Mg3CdGe2 (Pn-3m) was studied in HSE06 hybrid DFT, where its calculated bandgap equals 0.00 eV.
Within r2SCAN meta-GGA, an ultrathin sheet of TiCl₃ (C2/c) (1L) (remark: doubtful: the cells may differ in a second way, such as a distortion that only some of them made, so their differences needn't come from the stated change) is found to have a calculated bandgap of 0.56 eV.
ordered YTe₀.₅S₀.₅ (P6₃/mmc) was studied in DFT (PBEsol), where its calculated bandgap equals 0.00 eV.
Within HSE06 hybrid DFT, ZnAl₃Au₂Sc₃ (Cm) is found to have a calculated bandgap of 0.00 eV.
Within HISS, RuNb₅ (P4/mmm) is found to have a calculated bandgap of 0.00 eV.
Within rMS-RPBEl, Hg₃S₂Se (Cc) is found to have a calculated bandgap of 0.00 eV.
the SnNiCoZr(110) surface (F4̄3m) (11.0 Å thick film) was studied in TM, where its calculated bandgap equals 0.00 eV.
Within DFT-LDA, a (101) slab of TaAs₂ (~10 Å thick, outermost As replaced by Ge) is found to have a calculated bandgap of 0.00 eV.
ordered Ca₂AsBr₀.₅I₀.₅ (R3̄m) was studied in PBE0-1/3, where its calculated bandgap equals 3.46 eV.
An ultrathin sheet of TlOsOCl₄ (C2/m) (N = 2 layers) was studied in DFT-LDA, where its calculated bandgap equals 0.00 eV.
Within N12-SX, the CdNa₂STe(112̄0) surface (P3m1) (11.4 Å thick film) is found to have a calculated bandgap of 2.53 eV.
Within HSE12s, the AgPd₆Fe₂(001) surface (C2/m) (7.6 Å thick film) is found to have a calculated bandgap of 0.00 eV.
Within HISS, the NiCo₂PdGe₂(112̄0) surface (P3m1) (8.0 Å thick film) is found to have a calculated bandgap of 0.00 eV.
AlSiSe (C2/m) was studied in HSE06 hybrid DFT, where its calculated bandgap equals 1.88 eV.
The (100) surface of LaPd6Te2 (I4mm) (4.1 Å film) was studied in HSE06 hybrid DFT, where its calculated bandgap equals 0.00 eV.
Within HSE06 hybrid DFT, the TaCs₂Br₆(0001) surface (P3̄m1) (12.5 Å thick film) is found to have a calculated bandgap of 0.00 eV.
Within HSE06 hybrid DFT, AgLiTl₂Br₂Cl₂ (Pmm2) is found to have a calculated bandgap of 2.94 eV.
In experiments on TaSeS (1T, P-3m1), the band gap is 0 eV (a metal, no gap). TaSeS (Pm) was studied in mTASK, where its calculated bandgap equals 0.00 eV.
The (010) surface of Ge3Si (Pmm2) (6.5 Å film, hydrogen-capped) was studied in HSE06 hybrid DFT, where its calculated bandgap equals 1.47 eV.
The (100) surface of Ga6PAs5 (C2) (11.9 Å film) was studied in HSE06 hybrid DFT, where its calculated bandgap equals 1.56 eV.
Ca₃Sr₂Ba₄ (C2/m) was studied in DFT-LDA, where its calculated bandgap equals 0.00 eV.
Within B1WC, In6P4SbAs (C222) is found to have a calculated bandgap of 0.74 eV.
The (010) surface of SnSeTe (Pnma) (6.0 Å film) was studied in DFT (PBEsol), where its calculated bandgap equals 0.42 eV.
Within DFT (PBEsol), the (010) surface of Sn2GeSi (P21/m) (4.3 Å film, hydrogen-capped) is found to have a calculated bandgap of 1.74 eV.